DFT results

FeCo2PdN (P4/mmm) (+3.38% shear strain between [110] and [001]) was studied in r²SCAN, where its lowest optical-branch frequency at the BZ center (negative for an imaginary mode) equals 152.6 cm^-1.

γ-TaNO (biaxially strained by -2.4% in the (001) plane, cell otherwise fixed) was studied in r²SCAN, where its lowest optical-branch frequency at the BZ center (negative for an imaginary mode) equals 80.67 cm^-1, its average electronic part of the relative permittivity equals 6.633 and its zero-frequency electronic refractive index (directional average) equals 2.575.

Within optB86b-vdW, NiAs-type IrSn (at a pressure of 6 GPa) is found to have a lowest optical-branch frequency at the BZ center (negative for an imaginary mode) of 110.7 cm^-1.

LiAuTe2 (P3m1) was studied in SevenNet-l3i5 (machine-learned potential), where its lowest optical-branch frequency at the BZ center (negative for an imaginary mode) equals 11.63 cm^-1.

Within HSE, CaPdAl6 (P4/mmm) (biaxially strained by -2.4% in the (001) plane, cell otherwise fixed) is found to have a lowest optical-branch frequency at the BZ center (negative for an imaginary mode) of 121.6 cm^-1.

Within GGA-PBEsol, NaCl-type MgSe (-4.5% strain along the [111] axis, no transverse cell relaxation) is found to have a lowest optical-branch frequency at the BZ center (negative for an imaginary mode) of 212.7 cm^-1, an average electronic part of the relative permittivity of 6.622, a zero-frequency electronic refractive index (directional average) of 2.573 and a linear birefringence (e-ray index minus o-ray index) of -0.009. In experiments on unstrained MgSe (rock salt, Fm-3m), the electronic permittivity is 5.9 and the refractive index is 2.44 (at 589 nm).

Au2AgZn4 (R-3m) was studied in PET-MAD-S 1.6 (machine-learned potential), where its lowest optical-branch frequency at the BZ center (negative for an imaginary mode) equals 38.01 cm^-1.

Within GGA-PBEsol, ScInN2 (Pmmn) (-3% strain applied along the [001] axis) is found to have a lowest optical-branch frequency at the BZ center (negative for an imaginary mode) of 122.8 cm^-1, an average lattice thermal conductivity at 300 K of 12.97 W/(m·K) and a Tr(κL)/3 at 300 K with zero isotopic mass variance of 12.98 W/(m·K).

Within r²SCAN, LaZnAl (Imm2) (-2% equibiaxial strain in (001)) is found to have a lowest optical-branch frequency at the BZ center (negative for an imaginary mode) of 65.21 cm^-1.

Within GGA-PBEsol, Ga4AlPAs4 (R3m) (-1.5% equibiaxial strain in (0001)) is found to have a lowest optical-branch frequency at the BZ center (negative for an imaginary mode) of 44.48 cm^-1.

Ag2AuTlTiTe4 (P-42m) was studied in optB88-vdW, where its lowest optical-branch frequency at the BZ center (negative for an imaginary mode) equals 13.08 cm^-1.

Sn2F3Br (Cmcm) (with the lattice vectors of Sn2F3I) was studied in GGA-PBEsol, where its lowest optical-branch frequency at the BZ center (negative for an imaginary mode) equals -36.72 cm^-1, its average electronic part of the relative permittivity equals 4.286 and its zero-frequency electronic refractive index (directional average) equals 2.070.

Within DFT-LDA, AsSeCl (P3m1) (at a pressure of 1 GPa) is found to have a lowest optical-branch frequency at the BZ center (negative for an imaginary mode) of 124.2 cm^-1.

FeSi (P6/mmm) (with the lattice vectors of FeGe) was studied in MACE-MPA-0 (machine-learned potential), where its lowest optical-branch frequency at the BZ center (negative for an imaginary mode) equals 52.56 cm^-1.

infinite-layer LaNiO2 was studied in PET-OMat-S (machine-learned potential), where its lowest optical-branch frequency at the BZ center (negative for an imaginary mode) equals -53.40 cm^-1.

BaIrRhO6 (P312) (-1% strain applied along the [0001] axis) was studied in HSE, where its lowest optical-branch frequency at the BZ center (negative for an imaginary mode) equals 83.41 cm^-1.

Within r²SCAN, V2MnFeRu4 (I4/mmm) is found to have a lowest optical-branch frequency at the BZ center (negative for an imaginary mode) of 103.2 cm^-1.

Within rVV10, Ga4Te3Se (P3m1) is found to have a lowest optical-branch frequency at the BZ center (negative for an imaginary mode) of 16.84 cm^-1.

Within HSE, RuCuAl (P4/nmm) is found to have a lowest optical-branch frequency at the BZ center (negative for an imaginary mode) of 124.1 cm^-1.

Al2BiSbTe4 (P2/m) (at a pressure of 1 GPa) was studied in HSE, where its lowest optical-branch frequency at the BZ center (negative for an imaginary mode) equals -35.71 cm^-1.

In3Ga5Se5S3 (P3m1) (at a pressure of 1 GPa) was studied in rVV10, where its lowest optical-branch frequency at the BZ center (negative for an imaginary mode) equals 15.61 cm^-1.

Within r2SCAN+D3(BJ), Li2SnBr6 (R-3) (at 4 GPa) is found to have a lowest optical-branch frequency at the BZ center (negative for an imaginary mode) of 86.82 cm^-1.

ZrTiSi (I4/mmm) (+2.4% equibiaxial strain in (001)) was studied in r²SCAN, where its lowest optical-branch frequency at the BZ center (negative for an imaginary mode) equals 134.3 cm^-1.

Within GGA-PBEsol, geikielite (MgTiO3) (R-3) (-3.6% uniaxial strain along [1-100], other dimensions held) is found to have a lowest optical-branch frequency at the BZ center (negative for an imaginary mode) of 227.6 cm^-1, an average electronic part of the relative permittivity of 4.746 and a zero-frequency electronic refractive index (directional average) of 2.179. Experiment gives unstrained MgTiO3 (geikielite (hexagonal), R-3) a refractive index of 2.19 (mean index).